Simulation summary

[LAK on r²SCAN geometries] am-InGaZnO4, O atom (bonded to 1 In, 1 Ga and 2 Zn; 3.47 Å from the defect) at an O vacancy (charge 0; the missing O was bonded to 2 In, 1 Ga and 1 Zn; nearest metals In at 2.1 Å, Zn at 2.2 Å, In at 2.3 Å, Ga at 2.4 Å and Zn at 3.3 Å) (remark: such values missed their lab check; a learned potential made the glass): ¹⁷O quadrupolar coupling constant C_Q = -2.35 MHz